Computed values

## SbSnTa (Fddd)
r²SCAN results
reflectance (450 nm): 51 %
reflectance (550 nm): 53 %
reflectance (633 nm): 53 %
reflectance (650 nm): 53 %

## Ce₂Rb₂S₅ (Cmce)
r²SCAN+rVV10 results
volume: 26.3 Å³ per atom